Computed values

MnTi₂GeO₆ [R3] / r2SCAN+U / largest site-resolved magnetic moment: 4.20 Bohr magnetons / saturation magnetisation μ_0M_s: 0.00 T / energy advantage of parallel spin alignment over the best alternative arrangement: -1 meV per magnetic atom
HoRh₂ [Fd3̄m] / r2SCAN meta-GGA / calculated density: 11.87 g/cm^3 / decomposition energy ΔEd (compound minus competing phases): -76 meV/atom / DOS(EF): 0.48 per eV per atom
ScBi₃As₄ [Pm] / r2SCAN+rVV10 / calculated bandgap: 0.00 eV
Tl4SnTe3 [I4/mcm] / r2SCAN+rVV10 / formation enthalpy: -0.33 eV/atom
LaAl₃Te₆ [P2₁/c] / r2SCAN+rVV10 / cell volume per atom: 33.1 Å3/atom
Ni₂NbO₅ [Pbca] / r2SCAN+U / calculated density: 5.70 g/cm^3 / decomposition energy ΔEd (compound minus competing phases): 50 meV/atom
KHf₂V₃O₁₂ [R3̄c] / HSE06 hybrid DFT / calculated minimum direct energy gap: 4.67 eV
MnNbO₄ [I4₁md] / r2SCAN+U / cell volume per atom: 11.2 Å3/atom
6H-BaTcO3 [P63/mmc] / r2SCAN meta-GGA / cell volume per atom: 13.6 Å3/atom
BaMgS₂(203) slab [Pnma] / r2SCAN meta-GGA / surface energy σ: 0.59 J/m2
CuSiO [Cmcm] / r2SCAN meta-GGA / total magnetic moment per atom: 0.00 μB per atom
CaSi₂Sb [P1̄], no spin / r2SCAN meta-GGA / calculated density: 3.47 g/cm^3 / atomization energy per atom: 3.98 eV/atom / DOS(EF): 0.097 per eV per atom
Ca₂SnS₄ [P1̄] / r2SCAN+rVV10 / formation enthalpy: -1.36 eV/atom
Ca₂ZnP₂ [Cmc2₁] / r2SCAN meta-GGA / cell volume per atom: 21.9 Å3/atom
AlV₂O₄ [Fd3̄m] / derived from the RPA on formation and cohesion (on r2SCAN's orbitals) / random-phase approximation (RPA) formation energy E_f normalized per O atom: -4.76 eV
GaGeNbO₆ [P321], no spin / r2SCAN+U / calculated density: 6.00 g/cm^3
Be3B6C2 [R-3c] / HSE06 hybrid DFT / calculated bandgap: 0.00 eV
SiSb₄ [P3̄m1] / r2SCAN+rVV10 / calculated density: 5.87 g/cm^3 / decomposition energy ΔEd (compound minus competing phases): 80 meV/atom / atomization energy per atom: 3.12 eV/atom / DOS(EF): 0.10 per eV per atom
La3Ru7 [P63/mcm] / r2SCAN meta-GGA / formation enthalpy: 0.14 eV/atom
AsCl₅(102) slab [P4/nmm] / r2SCAN+rVV10 (remark: perhaps lowered by a distortion) / surface energy σ: 0.14 J/m2
C₁₆TeS₂ [P1] / derived from diffusion Monte Carlo on cohesion (with LDA's fixed nodes) and from the RPA on formation and cohesion (on r2SCAN's orbitals) / RPA underestimation of the cohesive energy: 0.46 eV/atom
TiSnAs2 [P-3m1], no spin / r2SCAN+rVV10 / cell volume per atom: 20.4 Å3/atom
Sc₃Zr₅Si₃P₅S₃₂Cl₂ [P1] / r2SCAN+rVV10 / total magnetic moment per atom: 0.00 μB per atom
In₂SiS₅ [P1̄] / r2SCAN+rVV10 / formation enthalpy: -0.71 eV/atom